[r²SCAN with HSE06 band edges] SrHfSi3O9 (P-6c2), interstitial H: (+/−) transition level above the valence band = 4.24 eV, (+/−) transition level below the conduction band = 2.30 eV
[r2SCAN] Lu2O3 (Ia-3), (110) facet, outermost layer O, subsurface LuO and, on the other side, outermost layer Lu4O6, subsurface O: avg. surface energy γs = 1.48 J/m², height of occupied surface states above the valence-band maximum (VBM) = 0.29 eV, energy separation of unfilled surface states below the conduction-band bottom = 0.63 eV, directionally averaged mean tensile surface stress f = 0.4 N/m
[r2SCAN] Zn0.622Pb0.378S (F-43m), chemically disordered alloy (remark: The cell didn't keep the structure that is given, since its atoms moved up to 1.4 Å from their sites and it was strained by 6%, so its values are those of a distorted form): mean atomic volume = 23.2 Å³ per atom
[r²SCAN+rVV10] HgCdAsBr (Pmma): single-layer electron affinity = 3.93 eV, overall nucleus-to-nucleus thickness of the 2D sheet = 9.38 Å, interlayer spacing in the crystal = 9.44 Å, minimum interatomic separation between neighbouring layers = 3.29 Å
[r²SCAN with HSE06 band edges] Hf2ON2 (P1), N antisite on the O site, Wyckoff position 1a (0.24, 0.78, 0.74) (remark: further charges may be stable): (0/−) acceptor level above the valence band = 0.41 eV, (0/−) acceptor level below the conduction band = 2.75 eV
[r2SCAN] Cs3(B12H12)Br (R-3m), (11-20) facet, outermost layer half a layer of Cs, subsurface 2 H, from the bulk band edges: IP = 5.49 eV
[HSE06] Hg3CdS4 (I-42m), Hg vacancy, 4d site at (0, 0.5, 0.25) (remark: further charges may be stable): (4+/2+) transition level above the valence band = 0.44 eV, (4+/2+) transition level below the conduction band = 0.37 eV, (2+/0) transition level above the valence band = 0.53 eV, (2+/0) transition level below the conduction band = 0.29 eV, (0/2−) transition level above the valence band = 0.76 eV, (0/2−) transition level below the conduction band = 0.06 eV
[r2SCAN] CaMo6S8 (R-3), (10-11) surface, ending in Ca over S and, on the other side, ending in S over MoS: avg. surface energy γs = 0.59 J/m², directionally averaged mean tensile surface stress f = -0.9 N/m
[HSE06] AlN, defect pair of Zr replacing Al and Ge replacing Al: metastable (2+/+) double donor level above the valence band = 3.91 eV, metastable (2+/+) double donor level below the conduction band = 1.69 eV, metastable (+/0) donor level above the valence band = 3.88 eV, metastable (+/0) donor level below the conduction band = 1.72 eV
[r²SCAN with HSE06 band edges] Zr3TiO8 (I-42m), F replacing O, Wyckoff position 8i (0.21, 0.21, 0.16), at the chemical potential limit that most favours the defect (remark: further charges may be stable): defect formation energy with EF halfway between the VBM and CBM = -0.96 eV
[HSE06] Re3S4Br (P21/c), (001) surface, ending in Br over S, ReS2 and 2 Re, from the bulk band edges: IP = 7.24 eV
[r2SCAN] SrGaGe (P63/mmc), (10-14) facet, outermost layer GaGe, subsurface GaGe and 4 Sr: work function = 3.45 eV
[HSE06] La4N2Se3 (C2/c), (100) facet, outermost layer half a layer of Se, subsurface Se and La, from the bulk band edges: IP = 6.03 eV
[HSE06] LaSiP3 (P21/c), Se replacing P, Wyck. 4e, frac. coords [0.32, 0.71, 0.74] (remark: further charges may be stable): (+/0) donor level above the valence band = 1.25 eV, (+/0) donor level below the conduction band = 0.02 eV
[HSE06] ScOCl (Pmmn), O vacancy: (2+/+) double donor level above the valence band = 2.86 eV, (2+/+) double donor level below the conduction band = 3.14 eV, (+/0) donor level above the valence band = 3.82 eV, (+/0) donor level below the conduction band = 2.18 eV, (0/−) acceptor level above the valence band = 5.64 eV, (0/−) acceptor level below the conduction band = 0.36 eV
[r²SCAN with HSE06 band edges] RbSmMo2O8 (Pbcn), Pr on Sm's site, in the growth that favours it most: defect formation energy with EF halfway between the VBM and CBM = -0.07 eV